DFT results

Calculations on SiH3Cl adsorbed on Si-terminated C54-TiSi2(111) precovered with 4.4 CH3CH(CH3)O per nm² (1.36 nm² cell) with rev-vdW-DF2 (remark: the surface itself rearranges; the layer rearranges into a lower form than its reference; an adsorbed state may be short-lived; the search may have missed a lower arrangement of the layer) yield a Si–H bond length in the adsorbate of 1.49 Å and a Si–Cl bond length in the adsorbate of 2.07 Å. Calculations on SiH$_{3}$Cl adsorbed on Si-terminated NbSi$_{2}$(10$\bar{1}$2) precovered with 16.3 F per nm² (slab cell with a surface area of 1.53 nm²) with rev-vdW-DF2 (remark: the surface itself rearranges; an adsorbed state may be short-lived; it may split as it lands; the layer has a lower arrangement that the search missed; may include a further rebuilding of the surface) yield a Si–H bond length in the adsorbate of 1.49 Å and a Si–Cl bond length in the adsorbate of 2.08 Å. With rev-vdW-DF2, we obtain for SiHOC(CF3)(CHC(CF3)(O)) adsorbed on Rh(100) (remark: some starts fell apart, so it may be short-lived) a Si–H bond length in the adsorbate of 1.51 Å and a longest intra-adsorbate C-F bond length of 1.37 Å.